First-principles data

| Crystal | Symmetry | Case | Theory | Remark | Result |
|---|---|---|---|---|---|
| Ag2Cu5 | I4/mmm | - | optB88-vdW | doubtful: it includes the strain energy of another functional's geometry | formation energy from the elements 0.06 eV atom⁻¹ |
| Ni4AgAl5 | P4/mmm | - | DFT (r2SCAN) | - | mean atomic volume 12.6 Å^3/atom |
| LaZrN2 | P4/mmm, #123 | - | DFT (r2SCAN) | - | ρ_calc 7.049 g/cm^3; mean nearest-neighbor separation 2.472 angstrom; a 3.507 angstrom; unit-cell edge length c 4.944 angstrom; La-site bond length averaged over the 6 nearest neighbours 2.477 angstrom |
| CoRhPt4 | Cmmm, #65 | - | TM | - | computed energy band gap 0.00 eV |
| Lu3CuO6 | P-1 | - | MACE-MPA-0 (machine-learned potential) | - | min. optical phonon freq. at Γ (imag. as negative) 80.83 cm^-1 |
| Fe2CoPd | Cmmm, #65 | ε_biax = +1.5% in the (001) plane, all other strains zero | DFT (r2SCAN) | - | density of states N(E) averaged over approximately E_F ± 0.2 eV 0.550 states/eV per atom; spin polarisation near the Fermi level -53.89 %; max. atomic spin moment m_s 3.091 Bohr magnetons |
| ordered Cd0.5Hg0.5S0.25Se0.75 | R3m, #160 | - | DFT-PBEsol | - | mean atomic volume 27.7 Å^3/atom |
| MnCo2Al2Ga2 | P-4m2 | - | DFT-PBEsol | doubtful | energy relative to the P4mm ordering -1.617 meV/atom |
| CsRb2Ag3As2 | R-3m, #166 | under biaxial strain of -4.5% in the (0001) plane | PET-MAD-S 1.6 (machine-learned potential) | - | strain energy 15.76 meV/atom; average of the two in-plane principal stresses (tension taken as positive) -1.981 GPa |
| ordered Mg0.2Zn0.8S0.6Te0.4 | R3m, #160 | - | PET-OMat-S (machine-learned potential) | - | mean atomic volume 24.5 Å^3/atom |
| La3Fe2Ge2 | Immm | - | hybrid DFT (HSE06) | without LO-TO splitting | highest phonon wavenumber at q = 0 (without LO–TO splitting) 326 cm^-1 |
| MgZnSi | P63/mmc | - | hybrid DFT (HSE06) | - | formation energy from the elements 0.02 eV atom⁻¹ |